Calculated properties

orthorhombic LaYO3 in Pnma (temperature: 300) was studied in Boltzmann equation in PET-MAD, on a structure that the potential relaxed and DFT didn't, where its phonon ⟨Γ/ω⟩ at 300 K (MLIP, BTE) equals 9.7 %.